Computed values

* Ta2ZrC2(010) surface (space group No. 71): r2SCAN meta-GGA work function 3.81 eV
* PtTe2/ML HfSe2 contact: r²SCAN+rVV10 unrelaxed work of separation 0.265 J/m², spacing 3.46 Å, work function of the contact 4.41 eV, change of vacuum level on adding the sheet 0.567 eV
* cubic Xe(100)/sillenite Bi12GeO20(100): r²SCAN+rVV10 work of separation 0.164 J/m², shortest distance across 3.44 Å, interface dipole -0.184 eV
* P63/mmc Nb2AlC(0001) on P63mc GaN(11-20), fit 4: r²SCAN+rVV10 (remark: this method failed a lab check: work of separation) work of separation 3.29 J/m²
* In0.9375Ga0.0625As/AlAs0.375Sb0.625 on In0.75Al0.25As(001): HSE06+SOC electron barrier from the first layer into the second 1.14 eV, hole barrier from the first layer into the second 0.00951 eV, calculated first layer's gap 0.333 eV, calculated second layer's gap 1.48 eV
* Pm-3m BaSnO3(100) on Cmcm Sr2Ta2O7(010), fit 2: r²SCAN+rVV10 work of separation 1.26 J/m², shortest distance across 2.11 Å, interface dipole 0.495 eV
* film of cubic YH2(110) on rock-salt MgO(100): r²SCAN+rVV10 with HSE06 band edges (remark: this method failed a lab check: a barrier's change between two metals on one substrate) electron barrier 1.94 eV, hole barrier 4.75 eV
* Ga6Ir7Er4(110) surface (space group No. 229): r2SCAN meta-GGA surface energy 1.76 J/m²